At the transition-state theory on optB88-vdW//r2SCAN+rVV10 level, the reaction [C6H6N]* + AlEt3 → Et* + [C6H6N]AlEt2 (AlEt3 = triethylaluminium) at a full inhibitor layer of aniline (bound by aniline → C6H6N* + ½ H2; 5.4 per nm²), less one molecule per cell, on bare copper(111) (supercell area 1.48 nm², p_gas = 10 Pa) (remark: not checked against measurements; a lower path may exist; from a constrained structure, not a true saddle; the final products' energy is unknown; with estimated vibrations) shows a log10 of the net rate per site in s⁻¹, ignoring competing reactions (150 °C) of -23.1, a log10 of the net rate per site in s⁻¹, ignoring competing reactions (250 °C) of -19.0 and a log10 of the net rate per site in s⁻¹, ignoring competing reactions (350 °C) of -16.2.